{"compound": "silver indium sulfide", "space_group": "Pna2_1", "system": "(100) surface plane, 14.0 Å thick film", "method": "vdW-DF2", "electron affinity [eV]": 5.30}
{"compound": "Cd5Zn2Se3Te4", "space_group": "P1", "method": "rVV10", "theoretical widest gap near the Fermi level [eV]": 0.313, "theoretical gap between filled and empty levels [eV]": 0.313}
{"compound": "MnZn2PN4", "space_group": "Fmm2", "system": "phosphorus-site tin, 1-in-4 replacement", "method": "r²SCAN", "remark": "doubtful", "net spin moment of the cell [μB]": 0.176, "largest spin moment on one atom [μB]": 3.687}
{"compound": "Ga2AgAsSe2", "space_group": "I-4m2", "method": "HSE", "theoretical band gap [eV]": 0.90}
{"compound": "2H-barium nickelate", "space_group": "P6_3/mmc", "system": "(11-20) surface plane, 5.6 Å thick film", "method": "optB88-vdW", "ionization energy [eV]": 4.27}
{"compound": "In5AgS4Se4", "space_group": "P-42m", "system": "selenium-site phosphorus, 1-in-8 replacement", "method": "r²SCAN", "remark": "doubtful: the k-mesh, or the interpolation on it, may be too coarse", "net spin moment of the cell [μB]": 0.314, "largest spin moment on one atom [μB]": 0.088}
{"compound": "plutonium", "space_group": "Fddd", "system": "(010) surface plane, 9.7 Å thick film", "experiment": "bulk Pu (γ, orthorhombic, Fddd): band gap = 0 eV (metallic, no gap)", "method": "r²SCAN", "theoretical band gap [eV]": 0.00}
{"compound": "Fe3Ti3AsP2", "space_group": "P-62m", "method": "GGA-PBEsol", "density of states within about 0.4 eV of the Fermi level [states/eV per atom]": 0.760, "energy of mixing from TiFeP and TiFeAs in the P-62m structure [meV/atom]": 15.78}